With r²SCAN, we obtain for ordered RuRh2In2.5Ga0.5 (space group I4mm) (+1% [110] uniaxial strain) a ⟨ε⊥⟩ of -0.347 %.